Calculated properties

According to r2SCAN+rVV10, B4AsN3 [P-43m, No. 215] has a volume of 7.7 Å³/atom.

According to LDA, CoNiB [Fmmm] has a magnetic moment of 0.13 μB/atom.

At the PET-OMAD-S (machine-learned potential) level, Y4Sn2N [I4/mmm, No. 139] (remark: without LO-TO splitting) shows a highest zone-center phonon of 435 cm-1.

At the HSE06 level, KSeO4 [P-1, No. 2] shows a lowest optical phonon at the zone centre (negative if imaginary) of 57.45 cm⁻¹.